## monoclinic HfO2 (space group P21/c), Ti-F pair (Ti_{Hf}–F_{O}), 3-fold Hf-coordinated O site, mean distance 2.08 Å, total magnetic moment 0 μB for q = +1 and 1 μB for q = 0, metastable configuration for q = 0
r2SCAN results
remark: such energies were too low in their lab check
vertical emission energy for radiative electron capture at charge state +1: 0.68 eV
E_abs for electron photoemission to the conduction band from q = 0 (vertical): 2.61 eV

## 3C-SiC, Au-on-Si substitution (Au_{Si}), spin-polarized, total moment 2 μB at charge state +1 and 3 μB at charge state 0
HISS results
remark: such values missed their lab check
vertical emission energy for radiative electron capture at charge state +1: 1.81 eV
E_abs for electron photoemission to the conduction band from q = 0 (vertical): 2.31 eV
vertical transition energy for radiative hole capture, initial charge state 0: 0.44 eV
vertical valence-band-to-defect transition energy, initial charge +1: 0.94 eV

## wurtzite GaN, vacancy-Be pair (V_{Ga}–Be_{Ga}), spin-polarized, total moment 2 μB at charge state +2 and 1 μB at charge state +1
DD-r2SCAN results
remark: the same atoms are lower as another defect; such values missed their lab check
vertical emission energy for radiative electron capture at charge state +2: 2.09 eV
E_abs for electron photoemission to the conduction band from q = +1 (vertical): 3.52 eV
vertical transition energy for radiative hole capture, initial charge state +1: 0.17 eV
vertical valence-band-to-defect transition energy, initial charge +2: 1.60 eV